Simulation summary

Ca5Bi3O (space group #140) by r²SCAN+rVV10 => Ca 3d partial density of states at the Fermi level per eV per Ca atom 0.17, Bi 6s partial density of states at the Fermi level per eV per Bi atom 0.015, Bi 6p partial density of states at the Fermi level per eV per Bi atom 0.57, O 2p partial density of states at the Fermi level per eV per O atom 0.019
La5RuAg2 (space group #55) by r²SCAN => La 5d partial density of states at the Fermi level per eV per La atom 1.05, La 4f partial density of states at the Fermi level per eV per La atom 0.096, Ru 4d partial density of states at the Fermi level per eV per Ru atom 0.21, Ag 4d partial density of states at the Fermi level per eV per Ag atom 0.053
ordered YAs0.25P0.75 (space group #65) by r²SCAN => Y 4d partial density of states at the Fermi level per eV per Y atom 0.071, As 4s partial density of states at the Fermi level per eV per As atom 0.00, As 4p partial density of states at the Fermi level per eV per As atom 0.082, P 3p partial density of states at the Fermi level per eV per P atom 0.070
MnTi2Te4 (space group #12) by r²SCAN => Mn 3d partial density of states at the Fermi level per eV per Mn atom 0.081, Ti 3d partial density of states at the Fermi level per eV per Ti atom 0.51, Te 5s partial density of states at the Fermi level per eV per Te atom 0.002, Te 5p partial density of states at the Fermi level per eV per Te atom 0.13
ScNbSb (space group #62) by r²SCAN => Sc 3d partial density of states at the Fermi level per eV per Sc atom 0.56, Nb 4d partial density of states at the Fermi level per eV per Nb atom 0.64, Sb 5s partial density of states at the Fermi level per eV per Sb atom 0.006, Sb 5p partial density of states at the Fermi level per eV per Sb atom 0.058
ordered YIn1.5Al1.5 (space group #47) by r²SCAN => Y 4d partial density of states at the Fermi level per eV per Y atom 0.49, In 5s partial density of states at the Fermi level per eV per In atom 0.092, In 5p partial density of states at the Fermi level per eV per In atom 0.22, Al 3p partial density of states at the Fermi level per eV per Al atom 0.23
BaSi3 (space group #194) by r²SCAN => Ba 5d partial density of states at the Fermi level per eV per Ba atom 0.27, Si 3p partial density of states at the Fermi level per eV per Si atom 0.31
Mo2CoPt (space group Pmmm) by r²SCAN => Mo 4d partial density of states at the Fermi level per eV per Mo atom 0.52, Co 3d partial density of states at the Fermi level per eV per Co atom 0.40, Pt 5d partial density of states at the Fermi level per eV per Pt atom 0.19
CaMg6 (space group #62) by r²SCAN => Ca 3d partial density of states at the Fermi level per eV per Ca atom 0.62
Ti6Ni5Ir (space group #12) by r²SCAN => Ti 3d partial density of states at the Fermi level per eV per Ti atom 0.72, Ni 3d partial density of states at the Fermi level per eV per Ni atom 0.44, Ir 5d partial density of states at the Fermi level per eV per Ir atom 0.23
UFe2P2 (space group I4/mmm) by r²SCAN => U 6d partial density of states at the Fermi level per eV per U atom 0.24, U 5f partial density of states at the Fermi level per eV per U atom 1.10, Fe 3d partial density of states at the Fermi level per eV per Fe atom 0.92, P 3p partial density of states at the Fermi level per eV per P atom 0.12
VW2Ir3 (space group #47) by r²SCAN => V 3d partial density of states at the Fermi level per eV per V atom 0.99, W 5d partial density of states at the Fermi level per eV per W atom 0.54, Ir 5d partial density of states at the Fermi level per eV per Ir atom 0.34
CrTi5N6 (space group #12) by r²SCAN => Cr 3d partial density of states at the Fermi level per eV per Cr atom 0.26, Ti 3d partial density of states at the Fermi level per eV per Ti atom 0.60, N 2p partial density of states at the Fermi level per eV per N atom 0.083
Mg2ZnSn (space group #123) by r²SCAN => Zn 3d partial density of states at the Fermi level per eV per Zn atom 0.008, Sn 5s partial density of states at the Fermi level per eV per Sn atom 0.032, Sn 5p partial density of states at the Fermi level per eV per Sn atom 0.47
Ca2Co2Ge2N (space group #12) by r²SCAN => Ca 3d partial density of states at the Fermi level per eV per Ca atom 0.21, Co 3d partial density of states at the Fermi level per eV per Co atom 0.83, Ge 4s partial density of states at the Fermi level per eV per Ge atom 0.022, Ge 4p partial density of states at the Fermi level per eV per Ge atom 0.30, N 2p partial density of states at the Fermi level per eV per N atom 0.27
ErCoSn (space group #62) by r²SCAN => Er 5d partial density of states at the Fermi level per eV per Er atom 0.54, Co 3d partial density of states at the Fermi level per eV per Co atom 0.74, Sn 5s partial density of states at the Fermi level per eV per Sn atom 0.011, Sn 5p partial density of states at the Fermi level per eV per Sn atom 0.19
ZrNi2Cu (space group #59) by r²SCAN => Zr 4d partial density of states at the Fermi level per eV per Zr atom 0.61, Ni 3d partial density of states at the Fermi level per eV per Ni atom 0.37, Cu 3d partial density of states at the Fermi level per eV per Cu atom 0.13
Sr3Tl2Pb (space group #65) by r²SCAN => Sr 4d partial density of states at the Fermi level per eV per Sr atom 0.31, Tl 6s partial density of states at the Fermi level per eV per Tl atom 0.050, Tl 6p partial density of states at the Fermi level per eV per Tl atom 0.57, Pb 6s partial density of states at the Fermi level per eV per Pb atom 0.036, Pb 6p partial density of states at the Fermi level per eV per Pb atom 0.71
V6W5Ge (space group #71) by r²SCAN => V 3d partial density of states at the Fermi level per eV per V atom 0.69, W 5d partial density of states at the Fermi level per eV per W atom 0.36, Ge 4s partial density of states at the Fermi level per eV per Ge atom 0.036, Ge 4p partial density of states at the Fermi level per eV per Ge atom 0.23
ordered SnAs0.5P0.5 (space group #166) by r²SCAN => Sn 5s partial density of states at the Fermi level per eV per Sn atom 0.14, Sn 5p partial density of states at the Fermi level per eV per Sn atom 0.19, As 4s partial density of states at the Fermi level per eV per As atom 0.023, As 4p partial density of states at the Fermi level per eV per As atom 0.26, P 3p partial density of states at the Fermi level per eV per P atom 0.24
AcIrSbO (space group P4/nmm) by r²SCAN => Ac 6d partial density of states at the Fermi level per eV per Ac atom 0.18, Ac 5f partial density of states at the Fermi level per eV per Ac atom 0.088, Ir 5d partial density of states at the Fermi level per eV per Ir atom 0.42, Sb 5s partial density of states at the Fermi level per eV per Sb atom 0.010, Sb 5p partial density of states at the Fermi level per eV per Sb atom 0.37, O 2p partial density of states at the Fermi level per eV per O atom 0.043
Zr3Co (space group #63) by r²SCAN => Zr 4d partial density of states at the Fermi level per eV per Zr atom 0.93, Co 3d partial density of states at the Fermi level per eV per Co atom 0.53
Hf2ZrNi (space group #123) by r²SCAN => Hf 5d partial density of states at the Fermi level per eV per Hf atom 0.84, Zr 4d partial density of states at the Fermi level per eV per Zr atom 0.70, Ni 3d partial density of states at the Fermi level per eV per Ni atom 0.59
YbZn2As2 (space group #164) by r²SCAN => Yb 5d partial density of states at the Fermi level per eV per Yb atom 0.049, Yb 4f partial density of states at the Fermi level per eV per Yb atom 0.52, Zn 3d partial density of states at the Fermi level per eV per Zn atom 0.002, As 4s partial density of states at the Fermi level per eV per As atom 0.002, As 4p partial density of states at the Fermi level per eV per As atom 0.034